First-principles data

| compound | space group | case | theory | remark | specific surface energy [J/m^2] |
|---|---|---|---|---|---|
| Ge3Si2C(11-20) slab | P3m1 | film thickness 9.3 Å | PBEsol | - | 0.9 |
| CoFe2Mn(110) slab | Pmm2 | film thickness 5.7 Å | MEAM (force field) | - | 2.1 |
| Al2CuNiRu(110) slab | I4mm | film thickness 8.4 Å | HISS | doubtful: it includes the strain energy of another functional's geometry | 2.1 |
| WRbCl6(11-20) slab | R-3m | film thickness 4.7 Å | PET-MAD-S 1.6 (machine-learned potential) | - | 0.1 |
| TiV2NiSi2 | R-3m | (11-20) surface, 7.4 Å film | LDA | doubtful: it includes the strain energy of another functional's geometry | 1.7 |
| TiScN(100) slab | Pnma | film thickness 5.3 Å | HSE03 | doubtful: it includes the strain energy of another functional's geometry | 1.7 |
| Sr2RuH6 | Fm-3m | (110) surface, 8.0 Å film | LDA | - | 0.9 |
| CdKAs(100) slab | P4/nmm | film thickness 9.0 Å | optB88-vdW | doubtful: it includes the strain energy of another functional's geometry | 0.6 |
| KO3Br(11-20) slab | R3m | film thickness 8.9 Å | PET-MAD-S 1.6+D3(BJ) (machine-learned potential) | - | 0.3 |
| SrCF(010) slab | C2/m | film thickness 6.1 Å | r²SCAN | - | 0.7 |
| Ni6Nb2Ta5(10-11) slab | R-3m | film thickness 12.5 Å | PBEsol | - | 3.0 |
| Cu2LaF6(110) slab | C2/m | film thickness 7.4 Å | PET-OMat-S (machine-learned potential) | - | 0.3 |
| Pt3Ag2 | R-3m | (10-11) surface, 9.6 Å film | EAM (force field) | - | 1.8 |
| K3Sb2(110) slab | C2/c | film thickness 12.9 Å | HSE06 | doubtful: it includes the strain energy of another functional's geometry | 0.2 |
| ZnCd2SeTe2(010) slab | Cmc21 | film thickness 11.4 Å | r2SCAN+SOC | doubtful: it includes the strain energy of another functional's geometry | 0.3 |
| Ni2CoTa(100) slab | I-4m2 | film thickness 3.6 Å | PBEsol | - | 3.0 |
| AlRbPH(11-20) slab | P63mc | film thickness 4.0 Å | PBEsol | - | 0.5 |
| Al2In3N4As(11-20) slab | R3m | film thickness 7.0 Å | HSE06 | doubtful: it includes the strain energy of another functional's geometry | 0.9 |
| Ru6Hf2C(111) slab | Fm-3m | film thickness 9.1 Å | r²SCAN | - | 2.7 |
| triuranium octaoxide(100) slab | Cmmm | film thickness 6.9 Å | SevenNet-l3i5 (machine-learned potential) | - | 0.5 |
| AuKSe(010) slab | Cmcm | film thickness 4.1 Å | optPBE-vdW | doubtful: it includes the strain energy of another functional's geometry | 0.3 |
| Y6AsSe5(010) slab | C2/m | film thickness 6.0 Å | GAM | doubtful: it includes the strain energy of another functional's geometry | 0.7 |
| Cu2FeSc8(110) slab | C2/m | film thickness 13.4 Å | r²SCAN | - | 1.5 |
| TaTiScO6(100) slab | P42nm | film thickness 9.4 Å | SevenNet-0+D3(BJ) (machine-learned potential) | - | 1.2 |
| AlInScY(110) slab | F-43m | film thickness 10.0 Å | PBEsol | - | 1.1 |
| CdHg4Se2Te3 | I-4m2 | (100) surface, 6.8 Å film | MACE-MPA-0 (machine-learned potential) | - | 0.1 |
| Ga2PdLaSi(100) slab | Imm2 | film thickness 4.2 Å | HSE06 | doubtful: it includes the strain energy of another functional's geometry | 1.3 |
| Pd2Pt2Sr2P3(100) slab | I-4m2 | film thickness 8.3 Å | PET-MAD-S 1.6 (machine-learned potential) | - | 1.2 |
| VNb2Ta3C6(010) slab | C2/m | film thickness 4.7 Å | PBEsol | - | 3.7 |
| Bi2In2Ba2P(010) slab | C2/m | film thickness 10.8 Å | PBEsol | - | 0.6 |
| Cu2Co(11-20) slab | P-6m2 | film thickness 6.2 Å | EAM (force field) | - | 1.9 |
| CdMg5S6(010) slab | C2/m | film thickness 11.1 Å | PBEsol | - | 1.0 |